## Fe5CoGe6 (P2/m)
DFT-r2SCAN results
zz component of the Co electric-field-gradient tensor in its principal axis system: -2.77 ×10²¹ V/m²
EFG asymmetry parameter η at the Co site: 0.09
Co quadrupolar coupling constant CQ (absolute value): 28.2 MHz
highest nuclear quadrupole resonance frequency of cobalt: 6.03 MHz

## BaNi2Ga2 (P21/c)
DFT-r2SCAN results
zz component of the Ba electric-field-gradient tensor in its principal axis system: -8.67 ×10²¹ V/m²
EFG asymmetry parameter η at the Ba site: 0.84
Ba quadrupolar coupling constant CQ (absolute value): 49.5 MHz
highest nuclear quadrupole resonance frequency of barium: 27.5 MHz

## Ba2Ag4Ga3Sn (P-4m2)
DFT-r2SCAN results
zz component of the Ba electric-field-gradient tensor in its principal axis system: 0.80 ×10²¹ V/m²
EFG asymmetry parameter η at the Ba site: 0.61
Ba quadrupolar coupling constant CQ (absolute value): 4.56 MHz
highest nuclear quadrupole resonance frequency of barium: 2.42 MHz
zz component of the Sn electric-field-gradient tensor in its principal axis system: -15.7 ×10²¹ V/m²
EFG asymmetry parameter η at the Sn site: 0.00

## Cs3Rb3MgCl8 (R-3m)
r²SCAN+rVV10 results
zz component of the Cs electric-field-gradient tensor in its principal axis system: -9.25 ×10²¹ V/m²
EFG asymmetry parameter η at the Cs site: 0.93
Cs quadrupolar coupling constant CQ (absolute value): 0.767 MHz
highest nuclear quadrupole resonance frequency of cesium: 0.149 MHz
zz component of the Rb electric-field-gradient tensor in its principal axis system: 4.72 ×10²¹ V/m²
EFG asymmetry parameter η at the Rb site: 0.49

## KTaF6 (Fm-3m)
DFT-r2SCAN results
zz component of the K electric-field-gradient tensor in its principal axis system: 0.00 ×10²¹ V/m²
zz component of the Ta electric-field-gradient tensor in its principal axis system: 0.00 ×10²¹ V/m²
zz component of the F electric-field-gradient tensor in its principal axis system: 4.32 ×10²¹ V/m²
EFG asymmetry parameter η at the F site: 0.00

## Y2Ir3PdSi4 (P-4m2)
DFT-r2SCAN results
zz component of the Y electric-field-gradient tensor in its principal axis system: 4.68 ×10²¹ V/m²
EFG asymmetry parameter η at the Y site: 0.27
zz component of the Pd electric-field-gradient tensor in its principal axis system: 3.46 ×10²¹ V/m²
EFG asymmetry parameter η at the Pd site: 0.00
Pd quadrupolar coupling constant CQ (absolute value): 55.3 MHz
highest nuclear quadrupole resonance frequency of palladium: 16.6 MHz

## Ca2Au9Zn2Sn (C222)
DFT-r2SCAN results
zz component of the Ca electric-field-gradient tensor in its principal axis system: 0.32 ×10²¹ V/m²
EFG asymmetry parameter η at the Ca site: 0.06
Ca quadrupolar coupling constant CQ (absolute value): 0.315 MHz
highest nuclear quadrupole resonance frequency of calcium: 0.067 MHz
zz component of the Sn electric-field-gradient tensor in its principal axis system: -5.62 ×10²¹ V/m²
EFG asymmetry parameter η at the Sn site: 0.20

## ZrO(SO4) (C2/c)
DFT-r2SCAN results
zz component of the S electric-field-gradient tensor in its principal axis system: -1.72 ×10²¹ V/m²
EFG asymmetry parameter η at the S site: 0.70
S quadrupolar coupling constant CQ (absolute value): 2.89 MHz
highest nuclear quadrupole resonance frequency of sulfur: 1.56 MHz

## Rb2LiVTe4 (Fddd)
r²SCAN+rVV10 results
zz component of the Rb electric-field-gradient tensor in its principal axis system: 1.43 ×10²¹ V/m²
EFG asymmetry parameter η at the Rb site: 0.06
Rb quadrupolar coupling constant CQ (absolute value): 4.61 MHz
highest nuclear quadrupole resonance frequency of rubidium: 2.31 MHz
zz component of the Li electric-field-gradient tensor in its principal axis system: -0.045 ×10²¹ V/m²
EFG asymmetry parameter η at the Li site: 0.38

## La2CuMnSe5 (Cmc21)
DFT-r2SCAN results
zz component of the Cu electric-field-gradient tensor in its principal axis system: 2.24 ×10²¹ V/m²
EFG asymmetry parameter η at the Cu site: 0.00
Cu quadrupolar coupling constant CQ (absolute value): 11.9 MHz
highest nuclear quadrupole resonance frequency of copper: 5.95 MHz
zz component of the Mn electric-field-gradient tensor in its principal axis system: -2.01 ×10²¹ V/m²
EFG asymmetry parameter η at the Mn site: 0.44

## Fe2CoSi (Immm)
DFT-r2SCAN results
zz component of the Fe electric-field-gradient tensor in its principal axis system: 3.73 ×10²¹ V/m²
EFG asymmetry parameter η at the Fe site: 0.20
zz component of the Co electric-field-gradient tensor in its principal axis system: 4.38 ×10²¹ V/m²
EFG asymmetry parameter η at the Co site: 0.08
Co quadrupolar coupling constant CQ (absolute value): 44.5 MHz
highest nuclear quadrupole resonance frequency of cobalt: 9.53 MHz

## YMg2P2 (P-3m1)
DFT-r2SCAN results
zz component of the P electric-field-gradient tensor in its principal axis system: 0.12 ×10²¹ V/m²
EFG asymmetry parameter η at the P site: 0.00

## PtRhO4 (I41md)
DFT-r2SCAN results
zz component of the Rh electric-field-gradient tensor in its principal axis system: 5.17 ×10²¹ V/m²
EFG asymmetry parameter η at the Rh site: 0.90

## AgTiO(PO4) (C2/c)
DFT-r2SCAN results
zz component of the P electric-field-gradient tensor in its principal axis system: 0.58 ×10²¹ V/m²
EFG asymmetry parameter η at the P site: 0.99

## Zr4Al2CN (P-3m1)
DFT-r2SCAN results
zz component of the Al electric-field-gradient tensor in its principal axis system: -5.14 ×10²¹ V/m²
EFG asymmetry parameter η at the Al site: 0.00
Al quadrupolar coupling constant CQ (absolute value): 18.2 MHz
highest nuclear quadrupole resonance frequency of aluminum: 5.47 MHz
zz component of the C electric-field-gradient tensor in its principal axis system: 0.31 ×10²¹ V/m²
EFG asymmetry parameter η at the C site: 0.00

## Ba2PdCuAl6 (R-3m)
DFT-r2SCAN results
zz component of the Al electric-field-gradient tensor in its principal axis system: -2.61 ×10²¹ V/m²
EFG asymmetry parameter η at the Al site: 0.53
Al quadrupolar coupling constant CQ (absolute value): 9.25 MHz
highest nuclear quadrupole resonance frequency of aluminum: 2.64 MHz

## BiMnPtO6 (P42nm)
DFT-r2SCAN results
zz component of the Bi electric-field-gradient tensor in its principal axis system: 13.2 ×10²¹ V/m²
EFG asymmetry parameter η at the Bi site: 0.99
Bi quadrupolar coupling constant CQ (absolute value): 135 MHz
highest nuclear quadrupole resonance frequency of bismuth: 20.6 MHz
zz component of the Mn electric-field-gradient tensor in its principal axis system: 2.99 ×10²¹ V/m²
EFG asymmetry parameter η at the Mn site: 0.72

## La3AsTe2 (C2/m)
r²SCAN+rVV10 results
zz component of the As electric-field-gradient tensor in its principal axis system: 0.58 ×10²¹ V/m²
EFG asymmetry parameter η at the As site: 0.39
As quadrupolar coupling constant CQ (absolute value): 4.37 MHz
highest nuclear quadrupole resonance frequency of arsenic: 2.24 MHz

## LuIrSn (P-62m)
DFT-r2SCAN results
zz component of the Lu electric-field-gradient tensor in its principal axis system: 8.39 ×10²¹ V/m²
EFG asymmetry parameter η at the Lu site: 0.15
Lu quadrupolar coupling constant CQ (absolute value): 708 MHz
highest nuclear quadrupole resonance frequency of lutetium: 151 MHz
zz component of the Sn electric-field-gradient tensor in its principal axis system: 6.82 ×10²¹ V/m²
EFG asymmetry parameter η at the Sn site: 0.63

## BaZnIn3 (I4mm)
DFT-r2SCAN results
zz component of the Ba electric-field-gradient tensor in its principal axis system: 3.75 ×10²¹ V/m²
EFG asymmetry parameter η at the Ba site: 0.00
Ba quadrupolar coupling constant CQ (absolute value): 21.4 MHz
highest nuclear quadrupole resonance frequency of barium: 10.7 MHz
zz component of the Zn electric-field-gradient tensor in its principal axis system: -1.19 ×10²¹ V/m²
EFG asymmetry parameter η at the Zn site: 0.00

## C11H12NO5P (P21)
r²SCAN+rVV10 results
zz component of the P electric-field-gradient tensor in its principal axis system: -16.8 ×10²¹ V/m²
EFG asymmetry parameter η at the P site: 0.03
zz component of the N electric-field-gradient tensor in its principal axis system: -10.1 ×10²¹ V/m²
EFG asymmetry parameter η at the N site: 0.39
N quadrupolar coupling constant CQ (absolute value): 5.00 MHz
highest nuclear quadrupole resonance frequency of nitrogen: 4.24 MHz

## Y3Mg3IrPtCu (P-6)
DFT-r2SCAN results
zz component of the Cu electric-field-gradient tensor in its principal axis system: 1.09 ×10²¹ V/m²
EFG asymmetry parameter η at the Cu site: 0.00
Cu quadrupolar coupling constant CQ (absolute value): 5.78 MHz
highest nuclear quadrupole resonance frequency of copper: 2.89 MHz

## TaAl7 (Fm-3m)
DFT-r2SCAN results
zz component of the Ta electric-field-gradient tensor in its principal axis system: 0.00 ×10²¹ V/m²

## ordered Sr0.5Ca1.5PbTe3 (C2/m)
r²SCAN+rVV10 results
zz component of the Sr electric-field-gradient tensor in its principal axis system: -0.42 ×10²¹ V/m²
EFG asymmetry parameter η at the Sr site: 0.32
Sr quadrupolar coupling constant CQ (absolute value): 3.07 MHz
highest nuclear quadrupole resonance frequency of strontium: 0.507 MHz
zz component of the Pb electric-field-gradient tensor in its principal axis system: 0.92 ×10²¹ V/m²
EFG asymmetry parameter η at the Pb site: 0.22